formula	space group	system	lab value	theory	result
AlTi3Si3O12N	R3	(11-20) surface plane	-	DFT-r2SCAN	surface energy per unit area 1.29 J/m2
HfTaC2	R-3m	-	-	phonons alone in r²SCAN, at 300 K	electronic mean free path ℓ at T = 300 K calculated with r²SCAN 6.4 nm
Ac2MgO4	I4/mmm	-	-	DFT-HSE06	calculated band gap 3.89 eV
ErZrRu2	Fm-3m	(110) surface plane	-	r²SCAN+U	surface energy per unit area 2.11 J/m2
Ga2Al4Sb3As3	I-42d	-	-	r²SCAN+rVV10	E_form -0.37 eV per atom
Bi4CuGeIr7Te3Se8	R3	temperature: 600, bands: hse06, carriers: electrons, doping: 19	-	r²SCAN's bands fitted to HSE06's (with spin-orbit coupling)	band gap used in the calculation (HSE06 with spin-orbit coupling) 0.94 eV
CuAu-type In0.5Ga0.5As	-	temperature: 300	In0.5Ga0.5As (alloy, F-43m): thermal conductivity = 0.05 W/(cm K) (polycrystal, lattice part, minimum of the alloy series)	DFT-HSE06	lattice thermal cond. κ_latt ∥ c (T = 300 K, HSE06, Boltzmann eq.) 19.90 W/mK
Sc3Zr3CoIn2	P-62m	-	-	DFT-PBEsol	volume 20.9 Å3/atom
KNa2Pb3Mg3In3Se12	P2/m	(131) surface	-	DFT-r2SCAN	VBM depth below vacuum 4.98 eV
La3Ga3Cr2O12	Ia-3d	-	-	DFT-r2SCAN	E_form -2.85 eV per atom
beta-barium orthotitanate	-	-	-	DFT-r2SCAN	net magnetization 0.00 μB/atom
AgGaSi2P4	I-4	temperature: 300, grain: 50	-	DFT-r2SCAN	lattice thermal conductivity κL in the c direction at 300 K from the phonon BTE with the r2SCAN functional 14.37 W/mK; r2SCAN lattice thermal conductivity for 50 nm grains normalized to the bulk value at 300 K 24 %